crystal & system & functional & remark & base-10 logarithm of the reverse rate constant (s⁻¹) including zero-point energy at 125 °C & base-10 logarithm of the reverse rate constant (s⁻¹) including zero-point energy at 400 °C \\
\hline
a regular Si-O bond near the interface of SiO2 on the polar faces of Al0.25Ga0.75N & 1.6 Å into the amorphous SiO2 from interface 1, the metal face, (0001), of Al0.25Ga0.75N against SiO2, total charge 0, reaction: Si-O + H2O → Si-OH + H-O & HSE06 + transition-state theory with a kT/h prefactor & one path at one site in one model; may include a change elsewhere in the stack; not checked against measurements & -26.1 & -9.9 \\
Si DB backed by three Si atoms near the Si(001)/HfO2 interface & 0.6 Å into the Si from interface 1, the upper (001) face of Si against HfO2, total charge 0, reaction: Si• + HCl → Si-Cl + H & HISS + transition-state theory with a kT/h prefactor & one path at one site in one model; the bonds that change differ from those named; the released atom ends up bonded, not free; not checked against measurements & -7.2 & 1.3 \\
near-interface N dangling bond back-bonded to three Ga atoms in HfO2/GaN(0001) & 1.2 Å into the GaN from interface 2, the N face, (000-1), of GaN against HfO2, total charge 0, reaction: N• + H2 → N-H + H & r2SCAN+rVV10 + transition-state theory with a kT/h prefactor & one path at one site in one model; the released atom ends up bonded, not free; the products have a lower arrangement; not checked against measurements & -11.8 & -1.5 \\
unsaturated bond on a Si atom bonded to three O atoms, close to the interface of SiO2 on Si(001) & 3.1 Å into the amorphous SiO2 from interface 1, total charge 0, reaction: Si• + H2O → Si-OH + H & HISS + transition-state theory with a kT/h prefactor & one path at one site in one model; the bonds that change differ from those named; the released atom ends up bonded, not free; not checked against measurements & -8.0 & 0.8 \\
V_O near the interfaces of a HfO2/SiO2 bilayer on Si(110) & 0.4 Å into the amorphous SiO2 from interface 3, the second interface of SiO2 with HfO2, total charge 0, reaction: Si-Si + H2 → Si-H + H-Si & RPBE + transition-state theory with a kT/h prefactor & one path at one site in one model; not checked against measurements & -14.3 & -2.9 \\
an O vacancy near the interface of SiO2 on Si0.75Ge0.25(001) strained to Si & 0.9 Å into the Si0.75Ge0.25 from interface 1, total charge 0, reaction: Si-Si + H2O → Si-OH + H-Si & HISS + transition-state theory with a kT/h prefactor & one path at one site in one model; the bonds that change differ from those named; not checked against measurements & -8.3 & 0.6 \\
a regular As-As bond near the interface of Al2O3 on As-terminated GaAs(001) & 1.5 Å into the GaAs from interface 2, the lower As-terminated (001) face of GaAs against Al2O3, total charge 0, reaction: As-As + H2O → As-OH + H-As & HISS + transition-state theory with a kT/h prefactor & one path at one site in one model; may include a change elsewhere in the stack; not checked against measurements & -7.9 & 0.8 \\
Si₂Ge≡Si• centre near the interface of SiO2 on Si0.5Ge0.5(001) pseudomorphically strained to Si & 0.8 Å into the Si0.5Ge0.5 from interface 2, total charge 0, reaction: Si• + NH3 → Si-NH2 + H & RPBE + transition-state theory with a kT/h prefactor & one path at one site in one model; the bonds that change differ from those named; the released atom ends up bonded, not free; not checked against measurements & 4.8 & 8.3 \\